First-principles data

formula & space group & theory & volumetric mass density [g cm⁻³] & signed distance to the hull of all other phases (positive above) [meV/atom] & cohesion energy [eV atom⁻¹] & electronic density of states at the Fermi level N(EF) [per eV per atom] \\
\hline
ordered W0.375Mo0.625 & #25 & DFT-r2SCAN & 13.60 & 7 & 6.51 & 0.51 \\